First-principles data

HSE06 ΔSCF on r²SCAN+rVV10 geometries gives a Si atom (bonded to 3 O and C) of intact adsorbed (3-aminopropyl)triethoxysilane on surface of dried amorphous SiO2, with exposed Si atoms under strain and 1.4 free OH per square nanometre (adsorption density 0.69 nm⁻²) (remark: not checked against measurements; one small patch, and a learned potential made the glass; the surface is metastable, as it has a lower form) a core-level Si 2p3/2 binding-energy shift (relative to Si bonded to 3 O and C in gaseous APTES) of 0.95 eV. HSE06 ΔSCF on r²SCAN+rVV10 geometries gives a Si atom (bonded to 4 F, and to O of the surface) of intact adsorbed SiF4 on (001)-oriented anatase TiO2 after surface hydroxylation (4.7 × 10¹⁴ terminal OH groups/cm²) (adsorption density 0.78 nm⁻²) (remark: not checked against measurements; the real surface's full reconstruction is left out) a Si 2p3/2 core-level shift with respect to Si bound to 4 F atoms in gaseous SiF4 of -2.46 eV. PBEsol ΔSCF on r²SCAN+rVV10 geometries predicts that a Si atom (bonded to H and 3 C) of intact adsorbed SiHMe3 on clean p(2×2)-reconstructed Si0.5Ge0.5(100) surface with asymmetric dimers (adsorption density 0.82 nm⁻²) (remark: not checked against measurements; one random arrangement of the alloy; less sure, as electrons probably drifted into a level that the hole pulls down) has a core-level Si 2p3/2 binding-energy shift (relative to Si bonded to H and 3 C in gaseous SiHMe3) of -0.30 eV. PBEsol ΔSCF on r²SCAN+rVV10 geometries gives a Si atom (in ClSi; bonded to Cl, and to 3 Pd of the surface) of reacted Si2Cl6 (split into Cl3Si (on Pd), 2 × Cl (on Pd) and ClSi (on Pd)) on bare Pd(111) slab (adsorption density 0.95 nm⁻²) (remark: not checked against measurements; other products may be lower) a Si 2p3/2 binding energy shift with respect to Si bound to 3 Cl and another Si in gaseous Si2Cl6 (adsorbate-free surface's work function added) of -3.54 eV. PBEsol ΔSCF on r²SCAN+rVV10 geometries gives a Si atom (in Cl3Si; bonded to 3 Cl, and to Pt of the surface) of reacted Si2Cl6 (split into Cl3Si (on Pt), Cl2Si (on Pt) and Cl (on Pt)) on bare Pt(111) slab (adsorption density 0.94 nm⁻²) (remark: not checked against measurements; other products may be lower) a Si 2p3/2 binding energy shift with respect to Si bound to 3 Cl and another Si in gaseous Si2Cl6 (adsorbate-free surface's work function added) of -1.83 eV. HSE06 ΔSCF on r²SCAN+rVV10 geometries predicts that a Si atom (in C6H15O3Si; bonded to 3 O, and to F of the surface) of reacted Si(OEt)4 (split into C6H15FO3Si (with F from the slab, with no bond to the surface) and C2H5O (on Si)) on Si(100)-(2×1) with two F atoms per dimer, one at each end (adsorption density 0.85 nm⁻²) (remark: not checked against measurements; other products may be lower) has a core-level Si 2p3/2 binding-energy shift (relative to Si bonded to 4 O in gaseous Si(OEt)4) of 0.63 eV. r²SCAN ΔSCF on r²SCAN+rVV10 geometries gives a Si atom (bonded to 3 Cl, and to N of the surface) of intact adsorbed Si2Cl6 on distorted, bare (100) slab of cubic TaN (adsorption density 0.65 nm⁻²) (remark: not checked against measurements; the thin slab distorts; the surface is metastable, as it has a lower form; partly dissociated, with a bond stretched by over 18%; the slab is probably too thin, so it may be 0.4 eV off) a Si 2p3/2 binding energy shift with respect to Si bound to 3 Cl and another Si in gaseous Si2Cl6 (adsorbate-free surface's work function added) of -4.98 eV, an initial-state term of ΔE_B(Si 2p3/2) relative to Si bonded to 3 Cl and Si in gaseous Si2Cl6 (adsorbate-free work function φ added to the surface E_B) of -2.33 eV and a final-state part of ΔBE(Si 2p3/2) vs. Si bonded to 3 Cl and Si in Si2Cl6(g) (work function Φ of the adsorbate-free surface added) of -2.65 eV. r²SCAN ΔSCF on r²SCAN+rVV10 geometries gives a Si atom (bonded to 3 C and Cl) of intact adsorbed SiMe3Cl on hydroxylated monoclinic HfO2(-111) slab carrying 2.3 terminal OH groups, 2.3 bridging OH groups and 2.3 H2O molecules per square nanometer of surface (adsorption density 0.76 nm⁻²) (remark: not checked against measurements) a ΔBE(Si 2p3/2) vs. Si bonded to 3 C and 1 Cl in Me3SiCl(g) of -0.37 eV, an initial-state contribution to the Si 2p3/2 core-level binding-energy shift relative to Si bonded to 3 C and Cl in gaseous SiMe3Cl of 0.60 eV and a screening contribution to the Si 2p3/2 binding-energy shift relative to Si bonded to 3 C and Cl in chlorotrimethylsilane vapour of -0.97 eV. PBEsol ΔSCF on r²SCAN+rVV10 geometries predicts that a Si atom (in C8H19N2Si; bonded to H and 2 N, and to N of the surface) of reacted SiH2(NHtBu)2 (split into C8H19N2Si (on N and Si), H (on Si) and 2 × H (on N)) on bare (0001)-oriented β-Si3N4 surface (adsorption density 0.67 nm⁻²) (remark: not checked against measurements; the surface is metastable, as it has a lower form; other products may be lower) has a core-level Si 2p3/2 binding-energy shift (relative to Si bonded to 2 H and 2 N in gaseous SiH2(NHtBu)2) of 0.83 eV. r²SCAN ΔSCF on r²SCAN+rVV10 geometries predicts that a Si atom (in C8H23N2Si; bonded to 2 H and 2 N, and to 2 Ru of the surface) of reacted SiH2(NEt2)2 (turned into C8H23N2Si (with H from the slab, on Ru)) on (0001) surface of ruthenium with every fcc hollow occupied by one hydrogen atom (adsorption density 0.63 nm⁻²) (remark: not checked against measurements; other products may be lower) has a core-level Si 2p3/2 binding-energy shift (relative to Si bonded to 2 H and 2 N in gaseous SiH2(NEt2)2, after adding the adsorbate-free surface's work function) of 0.01 eV, an initial-state part of the Si 2p3/2 shift (relative to Si bonded to 2 H and 2 N in gaseous SiH2(NEt2)2, after adding the adsorbate-free surface's work function) of 2.78 eV and a final-state (screening) part of the Si 2p3/2 shift (relative to Si bonded to 2 H and 2 N in gaseous SiH2(NEt2)2, after adding the adsorbate-free surface's work function) of -2.77 eV. PBEsol ΔSCF on r²SCAN+rVV10 geometries predicts that a Si atom (bonded to 4 Cl, and to F of the surface) of intact adsorbed SiCl4 on AlN(0001) slab with three F adatoms per four first-layer Al atoms (adsorption density 1.00 nm⁻²) (remark: not checked against measurements; the slab has an unscreened polarization field; at best metastable, as a reacted form is lower; a bond of the surface opens) has a Si 2p3/2 core-level shift with respect to Si bound to 4 Cl atoms in gaseous SiCl4 of 0.80 eV. r²SCAN ΔSCF on r²SCAN+rVV10 geometries gives a Si atom (in SiH2; bonded to 2 H, and to 2 O of the surface) of reacted SiH2I2 (split into SiH2 (on O) and 2 × I (on Zn)) on hydroxylated w-ZnO(0001) with a bridging OH coverage of 5.6 nm⁻² (adsorption density 0.92 nm⁻²) (remark: not checked against measurements; the slab has an unscreened polarization field; other products may be lower) a Si 2p3/2 core-level shift relative to Si bonded to 2 H and 2 I in gas-phase SiH2I2 of -3.33 eV, an initial-state ΔBE of Si 2p3/2 (reference: Si bonded to 2 H and 2 I in SiH2I2 vapor) of -2.75 eV and a relaxation part of the Si 2p3/2 XPS chemical shift relative to silicon bonded to 2 hydrogen and 2 iodine atoms in gas-phase SiH2I2 of -0.58 eV.